First-principles data

When ScTi2Pd9 [P4/mmm] is calculated with r2SCAN, the wavelength at the reflectance minimum is 480 nm and the reflectivity at the dip is 56 %.
When IrRu2Sc3 [#123] is calculated with r2SCAN, the wavelength at the reflectance minimum is 460 nm and the reflectivity at the dip is 38 %.